Simulation summary

At the PBEsol on HSE06 geometries level, vanadium (V, which isn't a vacancy) on Mg's site in MgO (space group Fm-3m) (charge +1, spin 1, about D4h symmetry, nucleus: Mg with 6 O at 2.08 to 2.13 Å, 3.0 Å from the atom with the most spin, mean of 8 alike) (remark: the isotropic part lacks core polarization) shows an isotropic HFCC of magnesium-25 of -0.73 MHz and an anisotropic ²⁵Mg hyperfine coupling constant b (A∥ = a + 2b) of -0.18 MHz.